Calculated properties

1. Ag2PbBr4 (C2/m), (110) surface, 4.2 Å film: HSE03 ionization potential 6.9 eV
2. silver nitrate (AgNO<sub>3</sub>) (#18), (001) slab, 20.4 Å thick: HSE06 ionization potential 7.6 eV
3. Ba2OHI, (100) film, about 12 Å thick (on the ordered crystal's own axes): r2SCAN ionization potential 4.7 eV
4. K2HgSnSe4 (I-42m), (100) surface, 12.0 Å film: PBEsol ionization potential 5.6 eV
5. ordered Mg<sub>0.2</sub>Cd<sub>0.4</sub>Hg<sub>0.4</sub>S (#44), (100) slab, 8.2 Å thick: BEEF-vdW ionization potential 6.1 eV
6. AlNaSe<sub>2</sub> (#122), (110) slab, 4.7 Å thick: MVS ionization potential 6.0 eV
7. PtSSe<sub>3</sub>Zr (#8), two-dimensional structure, number of layers: 1: r2SCAN+rVV10 (remark: doubtful) ionization potential 5.7 eV
8. CaC2-type barium peroxide, (100) slab, 15.1 Å thick: HSE12 ionization potential 4.7 eV
9. AlCrSe<sub>3</sub> (#11), two-dimensional structure, number of layers: 1: LDA ionization potential 5.8 eV
10. LiSrBi (P4/nmm), (100) surface, 4.8 Å film: r2SCAN ionization potential 3.0 eV
11. ordered In<sub>0.75</sub>Ga<sub>0.25</sub>P<sub>0.25</sub>As<sub>0.75</sub> (#8), (010) slab, 4.2 Å thick: r2SCAN ionization potential 5.4 eV
12. BiO<sub>4</sub>Y (#13), (001) slab, 5.4 Å thick: r2SCAN+D3(BJ) ionization potential 7.5 eV